{"compound": "CF2 adsorbed on bare GaN(10-10)", "system": "coverage 1.01 per nm², intact", "method": "r2SCAN+rVV10", "remark": "a bond of the surface opens", "shortest bond from adsorbate C to surface Ga [Å]": 1.98, "shortest bond from adsorbate C to surface N [Å]": 1.39, "largest change in C-F bond length on adsorption [Å]": 0.067}